Q: What does r2SCAN on HSE06 geometries give for the Ta_Hf–Sc_Hf complex in ordered Hf₀.₅Zr₀.₅O₂ (Pc) (polar orthorhombic phase, Hf and Zr in alternate (001) planes, charge -1, spin 1/2, about C1 symmetry)?
A: The total spin population on the Hf atoms is 0.02 electrons, the total spin population on the O atoms is 0.23 electrons, the total spin population on the Sc atoms is 0.00 electrons, the total spin population on the Ta atoms is 0.64 electrons and the total spin population on the Zr atoms is 0.11 electrons.

Q: What does r2SCAN on HSE06 geometries give for the V_Hf–Si_Hf complex in hafnon (HfSiO₄) (charge 0, spin 1, about C1 symmetry)?
A: The total spin population on the Hf atoms is -0.02 electrons, the total spin population on the O atoms is 2.04 electrons and the total spin population on the Si atoms is -0.02 electrons.